Computed values

Task: estimate the r²SCAN + one-dimensional multiphonon theory with HSE06 coupling result for Si_C-Fᵢ in 4H-SiC in P6₃mc, hexagonal (C site with quasi-cubic stacking, spin magnetic moments of 1 μB in the +2 charge state and 0 μB in the +1 charge state, with the +1 state in a metastable atomic configuration) (remark: one charge is never the lowest (negative U); the carrier changes its orbital on the way; one charge would lose its carrier to a band; from an extrapolated curve; other routes probably dominate; such values missed their lab check badly, and real capture can be far faster).
Answer: σ_n(T = 300 K) for direct multiphonon capture of an electron at a defect of charge +2 7.2e-22 cm²

Q: What does HISS + one-dimensional multiphonon theory with HSE06 coupling give for Ir_Ga in zinc-blende GaP (net magnetization 0 μB (q = +2), 1 μB (q = +1)) (remark: such values missed their lab check badly, and real capture can be far faster)?
A: The direct NMP hole capture cross section, 300 K, charge state +1 is 1.1e-15 cm².

Task: estimate the r²SCAN + one-dimensional multiphonon theory with HSE06 coupling result for Bi_Si-Te_Si in diamond cubic Si (net magnetization 0 μB (q = +1), 1 μB (q = 0)) (remark: it has rearranged away from the named sites; depends on the cell's size; from an extrapolated curve; near or past the s-wave limit, so it only shows fast capture; such values missed their lab check badly, and real capture can be far faster).
Answer: σ_n(T = 300 K) for direct multiphonon capture of an electron at a defect of charge +1 3e-13 cm²

Task: estimate the HISS + one-dimensional multiphonon theory with HSE06 coupling result for W_In-Va_Ga in InGaZnO₄ in P2/m, monoclinic (cation-ordered structure, In site coordinated by 6 O, average distance 2.19 Å, total magnetic moment 1 μB for q = +1 and 0 μB for q = 0, metastable configuration for q = +1) (remark: the same atoms are lower as another defect; other routes probably dominate; such values missed their lab check badly, and real capture can be far faster).
Answer: σ_n(T = 300 K) for direct multiphonon capture of an electron at a defect of charge +1 2.5e-18 cm²

Q: What does HISS + one-dimensional multiphonon theory with HSE06 coupling give for Va_As in zinc-blende AlAs in F-43m, cubic (net magnetization 1 μB (q = 0), 0 μB (q = -1)) (remark: one charge is never the lowest (negative U); from an extrapolated curve; other routes probably dominate; such values missed their lab check badly, and real capture can be far faster)?
A: The direct NMP hole capture cross section, 300 K, charge state -1 is 5.1e-22 cm².

Q: What does r²SCAN + one-dimensional multiphonon theory with HSE06 coupling give for Cr_Ti in rutile (TiO₂) (net magnetization 0 μB (q = +2), 1 μB (q = +1)) (remark: a lower electronic state was found; depends on the cell's size; the host also self-traps holes; other routes probably dominate; such values missed their lab check badly, and real capture can be far faster)?
A: The direct NMP hole capture cross section, 300 K, charge state +1 is 1.5e-19 cm².

Task: estimate the HSE06 + one-dimensional multiphonon theory result for O_N-Hᵢ in β-Si₃N₄ (at the N site with 3 Si neighbors (average distance 1.73 Å), spin moment 0 μB in the +2 charge state and 1 μB in the +1 charge state) (remark: one charge is never the lowest (negative U); the pair isn't bound at some charges; the carrier changes its orbital on the way; from an extrapolated curve; near or past the s-wave limit, so it only shows fast capture; such values missed their lab check badly, and real capture can be far faster).
Answer: σ_n(T = 300 K) for direct multiphonon capture of an electron at a defect of charge +2 8.3e-14 cm², σ_n(T = 150 K) for direct multiphonon capture of an electron at a defect of charge +2 1.8e-13 cm², σ_n(T = 450 K) for direct multiphonon capture of an electron at a defect of charge +2 5.1e-14 cm², direct multiphonon electron capture coefficient at 300 K for the defect in charge state +2 1.1e-06 cm³/s and local Arrhenius activation energy of the electron-capture cross-section σ_n at about 300 K, trap charge +2 before capture -0.03 eV

Q: What does HSE06 + one-dimensional multiphonon theory give for As_In in ZB InP (net magnetization 0 μB (q = +2), 1 μB (q = +1)) (remark: from an extrapolated curve; other routes probably dominate; such values missed their lab check badly, and real capture can be far faster)?
A: The σ_n(T = 300 K) for direct multiphonon capture of an electron at a defect of charge +2 is 2.3e-15 cm², the σ_n(T = 150 K) for direct multiphonon capture of an electron at a defect of charge +2 is 4.8e-16 cm², the σ_n(T = 450 K) for direct multiphonon capture of an electron at a defect of charge +2 is 6.6e-15 cm², the direct multiphonon electron capture coefficient at 300 K for the defect in charge state +2 is 9.5e-08 cm³/s and the local Arrhenius activation energy of the electron-capture cross-section σ_n at about 300 K, trap charge +2 before capture is 0.07 eV.

Q: What does HSE06 + one-dimensional multiphonon theory give for P_N-Va_N in hexagonal GaN (net magnetization 1 μB (q = +2), 0 μB (q = +1)) (remark: one charge is never the lowest (negative U); such values missed their lab check badly, and real capture can be far faster)?
A: The direct NMP hole capture cross section, 300 K, charge state +1 is 1.5e-17 cm², the direct NMP hole capture cross section, 150 K, charge state +1 is 2.3e-18 cm², the direct NMP hole capture cross section, 450 K, charge state +1 is 3.4e-17 cm², the hole trapping coefficient at 300 K via direct multiphonon emission, trap charge state +1 prior to capture is 1.5e-10 cm³/s and the local Arrhenius activation energy of the cross-section for capturing a hole at charge +1, near 300 K is 0.06 eV.

Q: What does HISS + one-dimensional multiphonon theory with HSE06 coupling give for Va_Zn in zinc-blende ZnS in F-43m, cubic (net magnetization 1 μB (q = +1), 0 μB (q = 0)) (remark: the carrier changes its orbital on the way; from an extrapolated curve; near or past the s-wave limit, so it only shows fast capture; such values missed their lab check badly, and real capture can be far faster)?
A: The direct NMP hole capture cross section, 300 K, charge state 0 is 9.5e-14 cm².

Task: estimate the r²SCAN + one-dimensional multiphonon theory with HSE06 coupling result for Nb_Ga in β-Ga₂O₃ (at the Ga site with 6 O neighbors (average distance 2.00 Å), spin moment 0 μB in the +2 charge state and 1 μB in the +1 charge state) (remark: from an extrapolated curve; other routes probably dominate; such values missed their lab check badly, and real capture can be far faster).
Answer: σ_n(T = 300 K) for direct multiphonon capture of an electron at a defect of charge +2 4.5e-15 cm²

Q: What does DD-r²SCAN + one-dimensional multiphonon theory with HSE06 coupling give for C_Si-Va_O in α-quartz SiO₂ (net spin moment: 0 μB for charge 0, 1 μB for charge -1, metastable defect configuration for charge 0) (remark: it has rearranged away from the named sites; such values missed their lab check badly, and real capture can be far faster)?
A: The σ_n(T = 300 K) for direct multiphonon capture of an electron at a defect of charge 0 is 7.7e-23 cm².

Q: What does HSE06 + one-dimensional multiphonon theory give for Ge_La in A-La₂O₃ (net spin moment: 1 μB for charge 0, 0 μB for charge -1, metastable defect configuration for charge 0) (remark: one charge is never the lowest (negative U); the host also self-traps holes; from an extrapolated curve; other routes probably dominate; such values missed their lab check badly, and real capture can be far faster)?
A: The direct NMP hole capture cross section, 300 K, charge state -1 is 2.9e-17 cm², the direct NMP hole capture cross section, 150 K, charge state -1 is 7.1e-18 cm², the direct NMP hole capture cross section, 450 K, charge state -1 is 1.2e-16 cm², the hole trapping coefficient at 300 K via direct multiphonon emission, trap charge state -1 prior to capture is 2.3e-10 cm³/s and the local Arrhenius activation energy of the cross-section for capturing a hole at charge -1, near 300 K is 0.08 eV.

Task: estimate the DD-r²SCAN + one-dimensional multiphonon theory with HSE06 coupling result for Na_Al in alpha-Al₂O₃ in R-3c, rhombohedral (net magnetization 1 μB (q = -1), 0 μB (q = -2)) (remark: from an extrapolated curve; near or past the s-wave limit, so it only shows fast capture; such values missed their lab check badly, and real capture can be far faster).
Answer: direct NMP hole capture cross section, 300 K, charge state -2 1.2e-14 cm²

Task: estimate the HSE06 + one-dimensional multiphonon theory result for N_O-Hᵢ in c-In₂O₃ (net spin moment: 1 μB for charge +1, 0 μB for charge 0, metastable defect configuration for charge +1) (remark: one charge is never the lowest (negative U); the host also self-traps holes; from an extrapolated curve; such values missed their lab check badly, and real capture can be far faster).
Answer: direct NMP hole capture cross section, 300 K, charge state 0 4.5e-15 cm², direct NMP hole capture cross section, 150 K, charge state 0 6.9e-15 cm², direct NMP hole capture cross section, 450 K, charge state 0 3.4e-15 cm², hole trapping coefficient at 300 K via direct multiphonon emission, trap charge state 0 prior to capture 2.4e-08 cm³/s and local Arrhenius activation energy of the cross-section for capturing a hole at charge 0, near 300 K -0.02 eV

Q: What does r²SCAN + one-dimensional multiphonon theory with HSE06 coupling give for Ni_Sn in rutile SnO₂ in P4₂/mnm, tetragonal (net magnetization 3 μB (q = -1), 2 μB (q = -2)) (remark: the spin is unsure; from an extrapolated curve; other routes probably dominate; such values missed their lab check badly, and real capture can be far faster)?
A: The direct NMP hole capture cross section, 300 K, charge state -2 is 9.6e-17 cm².

Task: estimate the DD-r²SCAN + one-dimensional multiphonon theory with HSE06 coupling result for F_O-Hᵢ in HfZrO₄ in Pc, monoclinic (on the O sublattice with 1 Hf and 2 Zr neighbours, average bond length 2.11 Å, total magnetization 1 μB for q = -1 and 0 μB for q = -2) (remark: one charge is never the lowest (negative U); one vibration describes it poorly; such values missed their lab check badly, and real capture can be far faster).
Answer: σ_n(T = 300 K) for direct multiphonon capture of an electron at a defect of charge -1 4e-24 cm²

Task: estimate the HSE06 + one-dimensional multiphonon theory result for Y_Zr in m-ZrO₂ (net spin moment: 2 μB for charge +1, 1 μB for charge 0, metastable defect configuration for charge +1) (remark: the same atoms are lower as another defect; the host also self-traps holes; from an extrapolated curve; such values missed their lab check badly, and real capture can be far faster).
Answer: direct NMP hole capture cross section, 300 K, charge state 0 5.2e-16 cm², direct NMP hole capture cross section, 150 K, charge state 0 6.2e-17 cm², direct NMP hole capture cross section, 450 K, charge state 0 1.6e-15 cm², hole trapping coefficient at 300 K via direct multiphonon emission, trap charge state 0 prior to capture 3.3e-09 cm³/s and local Arrhenius activation energy of the cross-section for capturing a hole at charge 0, near 300 K 0.08 eV

Q: What does HISS + one-dimensional multiphonon theory with HSE06 coupling give for Ti_Hf-Nᵢ in monoclinic HfO₂ (net spin moment: 0 μB for charge +1, 1 μB for charge 0, metastable defect configuration for charge +1) (remark: a lower electronic state was found; one charge is never the lowest (negative U); the host also self-traps holes; depends on where the coupling is taken; such values missed their lab check badly, and real capture can be far faster)?
A: The direct NMP hole capture cross section, 300 K, charge state 0 is 8.6e-16 cm².

Task: estimate the HISS + one-dimensional multiphonon theory with HSE06 coupling result for N_Ge-Sn_Ge in diamond-cubic Ge (net magnetization 1 μB (q = 0), 0 μB (q = -1)) (remark: one vibration describes it poorly; from an extrapolated curve; such values missed their lab check badly, and real capture can be far faster).
Answer: direct NMP hole capture cross section, 300 K, charge state -1 2.7e-14 cm²

Q: What does HSE06 + one-dimensional multiphonon theory give for Li_Al in w-AlN (net magnetization 2 μB (q = 0), 1 μB (q = -1)) (remark: the carrier changes its orbital on the way; from an extrapolated curve; such values missed their lab check badly, and real capture can be far faster)?
A: The direct NMP hole capture cross section, 300 K, charge state -1 is 1.3e-14 cm², the direct NMP hole capture cross section, 150 K, charge state -1 is 2.4e-14 cm², the direct NMP hole capture cross section, 450 K, charge state -1 is 9.9e-15 cm², the hole trapping coefficient at 300 K via direct multiphonon emission, trap charge state -1 prior to capture is 1.2e-07 cm³/s and the local Arrhenius activation energy of the cross-section for capturing a hole at charge -1, near 300 K is -0.02 eV.

Task: estimate the HISS + one-dimensional multiphonon theory with HSE06 coupling result for Pb on Cd's site in zinc-blende CdTe in F-43m (net spin 0 μB at charge +2 and 1 μB at charge +1) (remark: other routes probably dominate; such values missed their lab check badly, and real capture can be far faster).
Answer: direct NMP hole capture cross section, 300 K, charge state +1 3.3e-20 cm²

Q: What does r²SCAN + one-dimensional multiphonon theory with HSE06 coupling give for Zn_Ge in rutile GeO₂ (net magnetization 1 μB (q = -1), 0 μB (q = -2)) (remark: from an extrapolated curve; other routes probably dominate; such values missed their lab check badly, and real capture can be far faster)?
A: The direct NMP hole capture cross section, 300 K, charge state -2 is 7.4e-22 cm².

Q: What does HSE06 + one-dimensional multiphonon theory give for Cu_Si in Si₂N₂O in Cmc2₁, orthorhombic (net magnetization 2 μB (q = -1), 1 μB (q = -2)) (remark: from an extrapolated curve; other routes probably dominate; depends on where the coupling is taken; such values missed their lab check badly, and real capture can be far faster)?
A: The direct NMP hole capture cross section, 300 K, charge state -2 is 1.8e-20 cm², the direct NMP hole capture cross section, 150 K, charge state -2 is 1.7e-20 cm², the direct NMP hole capture cross section, 450 K, charge state -2 is 3.9e-20 cm², the hole trapping coefficient at 300 K via direct multiphonon emission, trap charge state -2 prior to capture is 1.4e-13 cm³/s and the local Arrhenius activation energy of the cross-section for capturing a hole at charge -2, near 300 K is 0.03 eV.